Calculated properties

We ran r2SCAN on PBEsol geometries on Mo₈₀C₂₀ (amorphous) (melt-quenched) (remark: a learned potential made the glass) and found that its electronic DOS N(εF) per atom is 0.63 states/(eV atom).
When the P21/c monoclinic phase of Hf₀.₅Zr₀.₅O₂ with Nd dopants at 12.5% of cation sites and charge-neutralizing O vacancies at 3.12% of sites (stress-free, one quasi-random Hf14Zr14Nd4O62 cell) is calculated with r2SCAN+rVV10, the mass density is 7.758 g/cm^3 and the effective polar-mode frequency is 328 cm^-1.
We ran r2SCAN+rVV10 on the reaction HCl(g) → Cl(surface) + 1/2 H2(g) on Cl adsorbed on clean Ru(0001), coverage 7.9 nm⁻² (0.76 nm² cell) (remark: this method missed its lab check) and found that its coverage-averaged reaction energy, 0 → this coverage is -1.52 eV.
We ran DFT-HSE06 on interstitial O near the interface of SiO2 on Si(001) under 1.5% biaxial compression (6.0 Å into the amorphous SiO2 from interface 1, bonded to 2 Si at charge 0, bonded to 2 Si at charge -2, Fermi level at the VBM of Si, against O2 molecules) (remark: one site in one model; probably a metastable form; not checked against measurements) and found that its E^f (q = -1) is 1.86 eV.
When an O atom (bonded to 3 In and 1 Zn; 2.69 Å from the defect) at an O vacancy holding two H (charge 0; as two H on metals; the missing O was bonded to 3 In and 1 Ga; nearest metals Ga at 1.9 Å, In at 2.3 Å, In at 2.4 Å, In at 2.8 Å and In at 3.6 Å) in amorphous InGaZnO4 of low density (5.53 g/cm³) is calculated with DFT-r2SCAN (remark: not checked against measurements; a learned potential made the glass; includes a lasting rearrangement of the glass; with the core hole its sign may differ), the ΔEB(O 1s, initial state) with respect to the pristine-film O average is 0.12 eV and the initial-state contribution to the O 1s binding energy shift, referenced to the same atom with no defect present is 0.15 eV.
When the reaction 2 NiCp2(g) + 3 SiH2Cl2(g) → Ni2Si(s) + 4 CpH(g) + 2 SiCl2(g) + 2 HCl(g) is calculated with rev-vdW-DF2 (remark: this method missed its lab check, putting depositions too far uphill), the electronic reaction energy ΔEr is 0.72 eV, the reaction Gibbs energy at 200 °C with all gaseous species at partial pressures of 1 bar is -1.32 eV, the reaction Gibbs energy at 300 °C with all gaseous species at partial pressures of 1 bar is -1.76 eV and the reaction Gibbs energy at 400 °C with all gaseous species at partial pressures of 1 bar is -2.19 eV.
When the Langmuir–Hinshelwood step Al(N(CH₃)₂)2* + TiCl₄* → Al(N(CH₃)₂)2Cl* + TiCl₃* on the Al-terminated Al₃Ti(110) slab is calculated with rev-vdW-DF2 (remark: this method puts whole depositions too far uphill), the energy of reaction with all species adsorbed separately is 0.08 eV.
We ran rev-vdW-DF2 with HSE06 band edges on Bi substituting for Zr (BiZr) in orthorhombic zirconium(IV) oxide in Pca2₁ (with the pure elements as reservoirs) (remark: not checked against measurements) and found that its defect formation energy E^f for a mid-gap Fermi level is 7.35 eV and its q minimizing the formation energy E_f(q) at EF = Eg/2 above the VBM is -1 e.
When an In atom (with a share of the trapped electrons; neighbours O at 2.17, 2.20, 2.23, 2.27 and 2.57 Å; nearest metal Ga at 2.82 Å; 1.77 Å from the defect) at an O vacancy (charge 0; the missing O was bonded to 1 In, 1 Ga and 1 Zn; nearest metals Ga at 1.4 Å, In at 1.8 Å, Zn at 2.5 Å, In at 3.5 Å and In at 3.5 Å) in amorphous In-Ga-Zn oxide (In:Ga:Zn = 1:1:4) is calculated with r2SCAN ΔSCF (remark: not checked against measurements; a learned potential made the glass), the ΔEB(In 3d) with respect to the pristine-film In average is -0.26 eV.
When the gas-phase ion-pair formation e⁻ + IrCp(C2Me2) → IrCp⁻ + MeC≡CMe⁺ + e⁻ (C2Me2: 2-butyne) is calculated with B2GP-PLYP-D3(BJ)//ωB97X-D3(BJ) (remark: not checked against measurements), the thermodynamic threshold energy at 0 K is 12.85 eV.
We ran DFT-r2SCAN on the As-C pair (AsSi–CSi) in 4H-carborundum (4H polytype, charge +1, C1 symmetry, local vibrational mode: the 6th highest of 6 found about its light atoms, mainly a stretch of C-C, in a phonon gap) (remark: the defect has a further local mode, which wasn't calculated) and found that its modal kinetic energy fraction (one C at 1.68 Å from the defect C) is 0.47, its mode kinetic energy fraction on the defect C is 0.16, its modal kinetic energy fraction (one C at 1.69 Å from the defect C) is 0.07, its modal kinetic energy fraction (one C at 1.67 Å from the defect C) is 0.06 and its kinetic energy distribution (KED) fraction for one carbon atom in the vicinity of the defect is 0.02.
We ran CCSD(T)//ωB97X-D3(BJ) on the gas-phase DEA reaction e⁻ + CaF → Ca + F⁻ (remark: not checked against measurements) and found that its thermodynamic threshold energy at 0 K is 2.10 eV.
We ran RPBE//rev-vdW-DF2 on I* on Ni/Si-terminated NiSi(111) (remark: the same calculation in rev-vdW-DF2 missed its lab check on binding energies) and found that its free energy of adsorption with harmonic vibrational contributions at 200 °C and 10 Pa is -1.34 eV, its free energy of adsorption with harmonic vibrational contributions at 300 °C and 10 Pa is -1.14 eV and its free energy of adsorption with harmonic vibrational contributions at 400 °C and 10 Pa is -0.93 eV.
When the reaction Al(CH3CH(CH2)CH3)3F* → Al(CH3CH(CH2)CH3)3* + F* on Al-terminated Al3Ta(110) is calculated with harmonic transition-state theory on r2SCAN+rVV10//rev-vdW-DF2 (remark: the same calculation in rev-vdW-DF2 missed its lab check on barriers), the log10 of the forward rate constant in s⁻¹ at 200 °C is 1.3, the log10 of the forward rate constant in s⁻¹ at 300 °C is 3.4, the log10 of the forward rate constant in s⁻¹ at 400 °C is 5.0 and the common logarithm of the rate constant of the back reaction in s⁻¹ per site, at 300 °C and unit coverages is 8.8.
We ran PBE0-D3(BJ)//ωB97X-D3(BJ) on the gas-phase dissociative ionization e⁻ + Rh(CO)(CNMe) → Rh(CNMe) + CO⁺ + 2 e⁻ (CNMe: methyl isocyanide) (remark: not checked against measurements) and found that its thermodynamic threshold energy at 0 K is 15.90 eV.
When Ti(CH₃)* → Ti* + CH₃* on the N/Ti-terminated (100) surface of TiN is calculated with rev-vdW-DF2, the length of the breaking Ti-C bond in the transition state is 4.03 Å, the magnitude of the TS imaginary frequency with the slab atoms held fixed is 80 cm^-1, the net atomic Bader charges summed over the adsorbate in the transition state is 0.05 e and the zero-point energy correction to the forward activation energy is 0.00 eV.